Simulation summary

1. regular arsenic-arsenic bond near the interface of Al$_2$O$_3$ with the arsenic-terminated (001) face of In$_{0.5}$Ga$_{0.5}$As, 1.2 Å into the In0.5Ga0.5As from interface 2, the lower As-terminated (001) face of In0.5Ga0.5As against Al2O3, total charge 0, reaction: among the atoms of As-As + HF, a step that breaks As-H, As-As and Al-F and forms As-As, As-H, Al-O, Al-F, O-Al and Al-F: HISS (remark: one path at one site in one model; a more direct path may be much lower; not checked against measurements) transition-state energy relative to the isolated neutral site and gas-phase HF 0.46 eV